DFT results

## DyIrSn in P-62m
r2SCAN results
remark: 4f moments left out
magnetization M: 0.0 Bohr magnetons per atom

## Cu2TcOCl4 in P4/m
r²SCAN+rVV10 results
maximum local moment m_max: 0.23 μ_B
saturation magnetic polarisation J_s: 0.03 T
spin polarization ratio at the Fermi energy (absolute value): 36 %

## AgInS2 in R-3m
DD-RSH-CAM with spin-orbit coupling results
computed bandgap difference (lowest direct − fundamental, DD-RSH-CAM): 0.00 eV

## KCaAu2P2 in P-3m1
r2SCAN results
V/N: 23 Å³ per atom